Computed values

[DFT-HSE06] ZnCd7S8 (space group Cm) (remark: doubtful: it includes the strain energy of another functional's geometry): excess enthalpy over a mechanical mixture of P63mc ZnS and P63mc CdS = 9.864 meV atom⁻¹